[r2SCAN on r2SCAN+rVV10 geometries] amorphous InGaZnO4 with a surface OH density of 6.9 nm⁻², surface Ga atom (bonded to 4 O, and to N of the adsorbate; 1.0 Å below the adsorbate-free surface's top heavy atom) beside the adsorbed product of the step O-Zr(NMe2)3* + H2O → O-Zr(NMe2)2(OH)* + HNMe2 (earlier: Zr(NMe2)4 binds at O-H and loses NMe2 as HNMe2), surface coverage 0.86 nm⁻² (remark: one small patch, and a learned potential made the glass; the surface is metastable, as it has a lower form; the product may have lower forms): ground-state Bader charge of Ga = 1.88 e, final-state partial charge on Ga from Bader analysis, including the charge of the core hole = 2.25 e
[r²SCAN] GaAs, C–Ga defect pair (CAs–GaAs), charge state -1: q_Bader(Ga) for one atom 1.4 Å from the defect center = 0.71 e, q_Bader(Ga) for one atom 2.1 Å from the defect center = 0.00 e, Ga Bader charge averaged over 2 atoms located 2.9 Å from the center of the defect = 0.82 e, Ga Bader charge averaged over 2 atoms located 3.0 Å from the center of the defect = 0.44 e, As Bader charge averaged over 2 atoms located 3.4 Å from the center of the defect = -0.68 e, q_Bader(Ga) for one atom 4.0 Å from the defect center = 0.80 e
[r²SCAN] beta-Ga2O3 (C2/m), Ca on Ga's site next to a vacancy of O, charge +1, on the Ga site with 4 O at 1.84 to 1.87 Å, the O site with 3 Ga at 1.84 to 1.94 Å and the Ga site with 6 O at 1.94 to 2.07 Å: q_Bader(Ga) for one atom 3.2 Å from the defect center = 1.92 e, q_Bader(O) for one atom 3.5 Å from the defect center = -1.31 e, q_Bader(O) for one atom 3.7 Å from the defect center = -1.33 e, O Bader charge averaged over 2 atoms located 3.8 Å from the center of the defect = -1.32 e, q_Bader(O) for one atom 3.9 Å from the defect center = -1.31 e, q_Bader(O) for one atom 4.2 Å from the defect center = -1.31 e
[r²SCAN] GaP, P vacancy defect (VP), charge +3, atom: Ga with 3 P at 2.29 Å, 2.9 Å from the defect: ground-state Bader charge of Ga = 0.74 e, change in Ga Bader charge relative to the perfect crystal = -0.06 e
[r²SCAN] wurtzite GaN (P63mc), interstitial Mo, charge +4: q_Bader(Ga) for one atom 2.9 Å from the defect center = 1.62 e, Ga Bader charge averaged over 2 atoms located 3.6 Å from the center of the defect = 1.64 e, q_Bader(N) for one atom 3.6 Å from the defect center = -1.59 e
[r²SCAN] an extra Ga atom in amorphous SiO2 with one OH group to six Si, charge +1, mean over cells (remark: the glass is a bond-switching model): Ga Bader charge, initial configuration of migration = 1.16 e, total spin magnetic moment at the initial NEB endpoint = 0.0 Bohr magnetons, nearest-neighbor distance of Ga in the initial state of migration = 2.06 Å, deformation energy of the glass, initial site of the hop = 2.49 eV
[r²SCAN] baddeleyite (ZrO2), Ga–Ge defect pair (GaZr–GeZr), charge -1, atom: Ga with 5 O at 1.92 to 2.07 Å, part of the defect: ground-state Bader charge of Ga = 1.96 e
[r2SCAN on r2SCAN+rVV10 geometries] (OH + H)/Ge(100)-(2×1) (one pair per dimer, all OH on one side of the row), Ga atom (in C2H6Ga; bonded to 2 C, and to 2 O of the surface) of the adsorbed product of the step O-H* + GaMe3 → O-GaMe2* + CH4, surface coverage 0.78 nm⁻² (remark: the product may have lower forms): ground-state Bader charge of Ga = 1.48 e, final-state partial charge on Ga from Bader analysis, including the charge of the core hole = 1.80 e, adsorbate Bader electron gain in the core-hole state (overstates charge transfer) = 0.26
[r2SCAN on r2SCAN+rVV10 geometries] clean In0.5Ga0.5As(110) surface, surface Ga atom (bonded to 3 As, and to O of the adsorbate; 0.6 Å below the adsorbate-free surface's top heavy atom) beside intact adsorbed H2O2, surface coverage 0.69 nm⁻² (remark: the alloy is an ordered stand-in; at best metastable, as a reacted form is lower): ground-state Bader charge of Ga = 0.82 e, final-state partial charge on Ga from Bader analysis, including the charge of the core hole = 0.77 e
[r²SCAN] Ti3SiC2 (#194), substitutional Ga impurity at the Ti site (GaTi), lowest-energy inequivalent site: QTAIM atomic charge q(Ga) = 1.02 e, local magnetic moment on Ga = 0 Bohr magnetons, V_rel = 1.1 Å^3, nearest Ga–C separation = 2.08 Å
[r²SCAN] added Ga atom in a-Ta4N, inserted into the largest voids, then relaxed, average over sites (remark: a learned potential made the glass): QTAIM charge of Ga at the saddle point of the hop with the smallest migration barrier = -0.87 e, V_Bader(Ga) at the lowest-barrier saddle point = 17.5 Å^3, magnetic moment on Ga at the transition state for the lowest-energy-barrier hop = 0 Bohr magnetons, shortest interatomic distance to Ga at the saddle point of the minimum-barrier jump = 2.45 Å
[r2SCAN on r2SCAN+rVV10 geometries] hydroxylated (0001) surface of α-Al2O3 with a bridging OH density of 15.3 nm⁻², Ga atom (bonded to 3 N, and to O of the surface) of intact adsorbed Ga(NMe2)3, surface coverage 0.73 nm⁻²: ground-state Bader charge of Ga = 1.71 e, final-state partial charge on Ga from Bader analysis, including the charge of the core hole = 2.04 e, adsorbate Bader electron gain in the core-hole state (overstates charge transfer) = 0.18
[r²SCAN] argutite (GeO2), F–Ga defect pair (FO–GaGe), charge 0, atom: Ga with 5 O at 1.87 to 1.94 Å and 1 F at 2.07 Å, part of the defect: ground-state Bader charge of Ga = 2.05 e
[r2SCAN on r2SCAN+rVV10 geometries] pristine tungsten (110) substrate, Ga atom (bonded to 3 C, and to 3 W of the surface) of intact adsorbed GaEt3, surface coverage 0.88 nm⁻² (remark: at best metastable, as a reacted form is lower): ground-state Bader charge of Ga = 0.82 e, final-state partial charge on Ga from Bader analysis, including the charge of the core hole = 0.86 e, adsorbate Bader electron gain in the core-hole state (overstates charge transfer) = 0.84
[r²SCAN] TiAlN2 (#141), migration of the Ga interstitial, chemically ordered alloy: Bader charge of Ga in the lowest-energy configuration = 0.55 e, magnetic moment of Ga in the lowest-energy state = 0 Bohr magnetons, relaxation volume in the lowest-energy state = 23.6 Å^3, shortest Ga–N interatomic distance in the most stable configuration = 1.87 Å, shortest Ga–Al interatomic distance in the most stable configuration = 2.09 Å, shortest Ga–Ti interatomic distance in the most stable configuration = 2.42 Å